First-principles data

| Compound | Case | Method | Remark | Mean ICOHP in the starting surface of the platinum–platinum back bonds that remain intact, surface Pt subsequently bonded to 1 added Br [eV] | avg. ICOHP (Pt–Pt back bonds, intact), after modification, surface Pt bound to 1 added Br [eV] |
|---|---|---|---|---|---|
| platinum (111) surface, bare before adsorption, with 7.5 × 10¹⁴ Br atoms/cm² adsorbed | 0.80 nm² supercell | r2SCAN+rVV10 | a rebuilt layer, which a real surface needn't reach; from a provisional projection; r2SCAN+rVV10's magnetism here may be an artefact | -1.08 | -1.08 |